Calculated properties

At the PBEsol level, a (100) slab of Mg-Pt-In compound MgPt₂In (film thickness ca. 8 Å, Miller indices {110} in the underlying tetragonal lattice, Cd substitution at the outermost In positions) shows a mean NN distance of 2.726 Å, a thickness excluding van der Waals radii of 6.830 Å and a distance from a substituent to the closest unsubstituted atom of the slab of 2.808 Å.
At the r2SCAN level, the (112̄0) surface of calcium nitride bromide (space group #166) (d_slab = 7.3 Å) shows a mean NN distance of 2.459 Å, a film thickness t from the outermost nuclear positions of 6.204 Å and a shortest interatomic distance of 2.241 Å.
At the r2SCAN level, the (010) surface of Ti-Cu-Al compound Ti₂Cu₃Al (space group #65) (d_slab = 19.0 Å) shows a mean NN distance of 2.548 Å, a film thickness t from the outermost nuclear positions of 17.20 Å and a shortest interatomic distance of 2.466 Å.
According to r2SCAN, the (010) surface of Rb2Pd3S4 (space group Fddd) (10.7 Å film) has a mean NN distance of 2.538 Å, a film thickness t from the outermost nuclear positions of 8.877 Å and a shortest interatomic distance of 2.282 Å.